DFT results

## AlAs, B(Al), neutral charge state
PBEsol results
boron–arsenic distance for the 4 closest arsenic neighbors: 2.17 Å
spring constant along the B–As axis for each of the 4 nearest As atoms: 4.4 eV/Å²